First-principles data

vdW-DF-cx predicts that orthorhombic IrPtAl2 (Cmmm, No. 65) has a formation enthalpy of -0.93 eV/atom. LDA predicts that MgCdO2 (R3m) (at 4 GPa) has a wavenumber of the lowest-lying optical phonon at the Brillouin zone centre (negative if imaginary) of 74.69 cm^-1. PBEsol predicts that orthorhombic V6CN5 (Amm2, No. 38) has a calculated band-gap energy of 0.00 eV. r²SCANh gives monoclinic Ga2AlB3N2P4 (Cm, No. 8) a calculated smallest direct gap of 1.000 eV. PET-OMat-S (machine-learned potential) gives Sc2AgAl (P4/mmm) (on the lattice of Sc2CuAl) (remark: without LO-TO splitting) a maximum zone-center phonon frequency (no LO-TO splitting) of 309 cm^-1. mBEEF gives Al2TeSe (R3m) (on the lattice of Ga2TeSe) a calculated smallest direct gap of 1.807 eV. PBEsol+DMFT predicts that orthorhombic RhPt3 (Pmmm, No. 47) has a calculated band-gap energy of 0.00 eV. r²SCAN gives ZrPd2In (Fm-3m) an average DOS within approximately ±0.2 eV of the Fermi level of 0.652 states/eV per atom and an average v_F of 4.172 10⁵ m/s.